## Fe1 Li3 O12 V4 (C2, No. 5)
r2SCAN+U results
B0: 81 GPa

## In2 O5 V1 (Pna2₁, No. 33)
r2SCAN+U results
density ρ: 6.39 g/cm³
energy above the convex hull of competing phases: 0 meV per atom
experiment: In2 O5 V1 (Pnma): density = 6.52 g/cm³ (single crystal, measured density)

## K2BaBi3O9 (P-3m1)
r2SCAN+rVV10 results
shear modulus G: 82 GPa
Young modulus: 202 GPa

## Y₃Ga₅O₁₂ garnet
r²SCAN results
DOS effective mass of electrons mde: 0.35 m0
hole DOS mass: 14.37 m0
smallest splitting between the lowest and next conduction bands near the conduction band minimum: 1.08 eV
m*e along the lightest axis: 0.35 m0
heaviest principal electron mass: 0.35 m0
energy of the lowest opposite-spin conduction state above the conduction band minimum: 0.00 eV

## fresnoite (Ba₂TiSi₂O₈)
r2SCAN+U results
shear modulus G: 40 GPa
Young modulus: 106 GPa
experiment: shear modulus = 42.1 GPa (fresnoite, single crystal, 298 K, isotropic average)

## Y3Co2Ge3 (Cmcm)
GGA-PBEsol results
total magnetic moment per atom: 0.00 Bohr magnetons per atom

## Hf3InN (Cmcm)
phonons alone in r2SCAN, at 300 K results
r2SCAN electron mean free path at 300 K: 5.8 nm

## Cd1 Ga1 N1 O1 (Pmn2₁, No. 31), temperature: 300
r²SCAN results
κph ∥ c (300 K, BTE, r2SCAN): 22.25 W/mK

## Co4 Ga3 V1 (101) surface (I4/mmm, No. 139)
r²SCAN results
vacuum work function: 4.53 eV

## CdSn2As2 (R-3m)
r2SCAN+rVV10 results
E_f: -0.10 eV/atom

## Ti3Mn (Fm-3m), gap: HSE06, wavelength: 365, period: 100, width: 30, height: 200
Meep, on r2SCAN results
365 nm extinction ratio as a wire-grid polarizer: 57.4 dB
365 nm transmittance as a wire-grid polarizer: 55 %

## Ag2 Ge1 Hg1 S4 (Pc, No. 7)
HSE results
calculated direct gap Eg^dir: 1.53 eV
calculated electronic band gap Eg with SOC included: 1.52 eV

## Ag2 Be1 Ge1 O4 (I4̄, No. 82)
HSE results
static εr: 10.2

## chalcopyrite LiGaTe2 (I-42d)
Boltzmann equation in r2SCAN+rVV10 results
wave-like tunneling fraction of the lattice thermal conductivity at 300 K from the Boltzmann transport equation with r2SCAN: 1.41 %
ratio of κL in the most conductive direction to that in the least conductive at 300 K (Boltzmann transport, r²SCAN): 1.36
lowest directional κL at 300 K (r2SCAN, phonon BTE): 5.30 W/mK
mean ratio of phonon line width to phonon frequency at 300 K (DFT-BTE, r2SCAN): 1.00 %
average κL at 300 K (BTE, r2SCAN): 5.93 W/mK
orientationally averaged lattice contribution to the thermal conductivity for a crystallite size of 20 nm at 300 K (vdW-corrected r2SCAN): 1.52 W/mK

## O8 Si1 Zr3 (103) surface (I4̄2m, No. 121)
r²SCAN results
surface energy per unit area: 1.52 J/m2

## Cs4 P2 Se9 (C2/c, No. 15)
strained cells' stresses (r2SCAN+rVV10) results
longitudinal elastic modulus (AMSET input): 24 GPa

## Ho3ScO6 (R-3)
r²SCAN results
BTE-calculated LTC along the a axis at 300 K using r2SCAN: 12.95 W/mK
lattice thermal conductivity along the b axis at 300 K (BTE, r2SCAN): 12.95 W/mK
κph ∥ c (300 K, BTE, r2SCAN): 11.37 W/mK
r2SCAN BTE mean free path Λ50 at 50% thermal conductivity accumulation at 300 K: 135.0 nm
isotopically pure average lattice thermal conductivity at 300 K (r2SCAN, BTE): 12.42 W/mK
Γ_4ph/Γ_total of heat-carrying phonons at 300 K (r2SCAN, BTE): 2.5 %

## SrGa2Sb2O7 (R32)
HSE results
calculated direct gap Eg^dir: 4.65 eV
calculated electronic band gap Eg with SOC included: 4.38 eV
density ρ: 4.72 g/cm³
energy above the convex hull of competing phases: 17 meV per atom

## Al3 Cu7 Pr2 (100) surface (P2/m, No. 10)
r²SCAN results
vacuum work function: 3.83 eV

## K2 Te2 Zn1 (Ibam, No. 72)
HSE results
total magnetic moment per atom: 0.00 Bohr magnetons per atom

## double perovskite La₂ZnTiO₆
HSE results
total magnetic moment per atom: 0.00 Bohr magnetons per atom

## CsGaS₂-mC16 (010) surface
r²SCAN results
surface energy per unit area: 0.11 J/m2

## CdInSbTe (R3m)
r²SCAN results
calculated Kane energy parameter of the lowest vertical band-to-band transition: 10.47 eV

## Sb4SiSe4 (P-3m1)
r2SCAN+D4, with independent particles results
extinction coefficient k of the film at 193 nm: 1.62
film RI at 193 nm: 0.90

## Ba1 S5 Sn2 (Pccn, No. 56)
r²SCAN results
E_f: -1.02 eV/atom

## Sc5Ir3 (P63/mcm)
r²SCAN results
total magnetic moment per atom: 0.00 Bohr magnetons per atom

## Heusler LiNi₂Ge
phonons alone in r2SCAN, at 300 K results
r2SCAN electron mean free path at 300 K: 10.1 nm

## N3 Ta1 Zn2 (Cmc2₁, No. 36)
HSE results
E_f: -0.35 eV/atom

## Al1 Os5 Ti4 (110) surface (P4/mmm, No. 123)
r²SCAN results
surface energy per unit area: 3.07 J/m2

## Ni4 O12 Sb2 Zn3 (C2/c, No. 15)
r2SCAN+U results
shear modulus G: 67 GPa
Young modulus: 177 GPa

## half-Heusler ScNiBi (100) surface, NM calculation
r2SCAN+rVV10 results
surface energy per unit area: 1.55 J/m2

## γ-FeO(OH) (Cmc21)
r2SCAN+U results
density ρ: 3.95 g/cm³
energy above the convex hull of competing phases: 25 meV per atom
experiment: density = 3.96 g/cm³ (lepidocrocite, γ, calculated from X-ray cell)